Task: estimate the hybrid DFT (HSE06) result for rhombohedral Al<sub>5</sub>AsSb<sub>4</sub> [R3m, no. 160].
Answer: calculated energy gap 1.06 eV

Task: estimate the DFT (r2SCAN) result for CaZnOTe [P63mc].
Answer: formation energy per atom -1.78 eV atom⁻¹

Q: What does SOGGA give for monoclinic In<sub>2</sub>BiSbSe<sub>4</sub> [P2/m, no. 10]?
A: The atomic volume is 26.2 A^3/atom.

Q: What does hybrid DFT (HSE06) give for MgZnTe2 [I-42d] (-0.5% biaxial strain in the (110) plane) (remark: without LO-TO splitting)?
A: The ω<sub>max</sub>(Γ) is 260 cm⁻¹.

Task: estimate the r2SCAN+SOC result for tetragonal YZr<sub>2</sub>N<sub>3</sub> [I4/mmm, no. 139] (+1% biaxial strain in the (001) plane, other dimensions held).
Answer: DOS within ~0.2 eV of E<sub>F</sub> 0.270 states/eV per atom, E<sub>strain</sub> 4.452 meV/atom and average of the two in-plane principal stresses (tension taken as positive) 5.377 GPa

Task: estimate the MACE-MPA-0 (machine-learned potential) result for tetragonal ZnHg<sub>4</sub>Se<sub>5</sub> [I-4, no. 82].
Answer: bulk elastic modulus 42 GPa

Q: What does hybrid DFT (HSE06) give for L12 Fe<sub>3</sub>Ga [Pm-3m, no. 221]?
A: The DOS within ~0.4 eV of E<sub>F</sub> is 0.526 states/eV per atom, the spin polarisation in the vicinity of the Fermi level is -52.49 % and the maximum local spin moment is 2.957 μ_B.
Experimentally, Fe3Ga (Fm-3m) has an ordered moment of 1.5 μB (for Fe, 298 K, site A).

Task: estimate the rMS-RPBEl result for hexagonal ZrVP [P-62m, no. 189] (remark: doubtful).
Answer: formation energy per atom -1.10 eV atom⁻¹

Task: estimate the r2SCAN+rVV10 result for TaRhNiLi [I-4m2].
Answer: atomic volume 13.2 A^3/atom

Task: estimate the DD-PBE0 result for monoclinic Mg<sub>5</sub>S<sub>3</sub>Se<sub>2</sub> [Cm, no. 8].
Answer: calculated lowest direct band-gap energy E<sub>dir</sub> 4.565 eV

Task: estimate the rMS-RPBEl result for rhombohedral In<sub>3</sub>Al<sub>4</sub>P<sub>4</sub>As<sub>3</sub> [R3m, no. 160].
Answer: harmonic mean of the directional hole effective masses 0.239 m_0

Task: estimate the vdW-DF3-opt2 result for PdGaAl [F-43m].
Answer: formation energy per atom -0.52 eV atom⁻¹

Q: What does DFT (PBEsol) give for orthorhombic LaY<sub>2</sub>C<sub>3</sub>O<sub>9</sub>F<sub>3</sub> [Amm2, no. 38]?
A: The mean clamped-ion dielectric constant is 3.338 and the mean long-wavelength refractive index is 1.827.

Task: estimate the r2SCAN+rVV10 result for SrAuSn2Si [I4mm].
Answer: DOS within ~0.2 eV of E<sub>F</sub> 0.218 states/eV per atom

Task: estimate the PET-MAD-S 1.6 (machine-learned potential) result for GeSi5C5Sn [P3m1] (+1.6% biaxial strain in the (0001) plane, other dimensions held).
Answer: softest optical mode frequency at q = 0 (negative if unstable) 81.45 cm⁻¹

Task: estimate the hybrid DFT (HSE06) result for trigonal SrCu<sub>2</sub>Te<sub>2</sub> [P-3m1, no. 164].
Answer: calculated lowest direct band-gap energy E<sub>dir</sub> 1.985 eV

Q: What does MACE-MPA-0 (machine-learned potential) give for In2AlGaTe4 [I-42m]?
A: The bulk elastic modulus is 14 GPa.

Task: estimate the DFT (PBEsol) result for orthorhombic SnSiO<sub>4</sub> [C222<sub>1</sub>, no. 20] (remark: without LO-TO splitting).
Answer: ω<sub>max</sub>(Γ) 1035 cm⁻¹

Task: estimate the DFT (r2SCAN) result for orthorhombic Ba<sub>6</sub>ZrTe<sub>3</sub>Se<sub>5</sub> [Fmm2, no. 42].
Answer: harmonic mean of the directional hole effective masses 0.605 m_0

Task: estimate the DFT (PBEsol) result for tetragonal Mg<sub>2</sub>PdIn [P4/mmm, no. 123].
Answer: bulk elastic modulus 75 GPa

Q: What does DFT (PBEsol) give for thortveitite (scandium disilicate) [C2/m, no. 12] (+3% biaxial strain in the (100) plane, other dimensions held) (remark: without LO-TO splitting)?
A: The ω<sub>max</sub>(Γ) is 1089 cm⁻¹.

Q: What does DFT (PBEsol) give for tetragonal Al<sub>4</sub>PAs<sub>2</sub>Sb [P-4m2, no. 115] (remark: doubtful)?
A: The mean clamped-ion dielectric constant is 10.08 and the mean long-wavelength refractive index is 3.174.

Q: What does DFT-LDA give for YIn2SbTe6 [Pm]?
A: The atomic volume is 31.1 A^3/atom.

Q: What does r2SCANh give for triclinic Cu<sub>2</sub>ZnSnS<sub>3</sub>Se [P1, no. 1]?
A: The calculated lowest direct band-gap energy E<sub>dir</sub> is 1.020 eV.

Q: What does mBEEF give for TaWCN [Pmn21]?
A: The DOS within ~0.2 eV of E<sub>F</sub> is 0.264 states/eV per atom.

Task: estimate the DFT (r2SCAN) result for Co2PtNiAlSi [I212121].
Answer: atomic volume 13.3 A^3/atom

Task: estimate the DD-RSH-CAM+SOC result for SnSi3O8 [Immm] (on the lattice of SnGe3O8).
Answer: calculated energy gap 5.54 eV

Q: What does r2SCAN+rVV10 give for tetragonal Mg<sub>5</sub>CdZn<sub>4</sub>Sn<sub>2</sub> [I4/mmm, no. 139] (remark: doubtful: the cell and its end members may not have kept one structure)?
A: The energy of mixing ΔE<sub>mix</sub> (reference states: Mg<sub>3</sub>Zn<sub>2</sub>Sn and Cd<sub>3</sub>Zn<sub>2</sub>Sn, both in space group P4/mmm) is 2.575 meV/atom.

Task: estimate the DFT (r2SCAN) result for orthorhombic MgCdZn [Imma, no. 74].
Answer: atomic volume 19.1 A^3/atom

Task: estimate the r2SCAN+rVV10 result for monoclinic Y<sub>4</sub>Si<sub>3</sub>GeO<sub>14</sub> [Pm, no. 6].
Answer: atomic volume 12.9 A^3/atom

Q: What does hybrid DFT (HSE06) give for orthorhombic WTi<sub>3</sub> [Cmmm, no. 65] (remark: without LO-TO splitting)?
A: The ω<sub>max</sub>(Γ) is 187 cm⁻¹.

Q: What does MACE-MPA-0 (machine-learned potential) give for SrH2CaO2BrCl [Cm]?
A: The softest optical mode frequency at q = 0 (negative if unstable) is 59.40 cm⁻¹.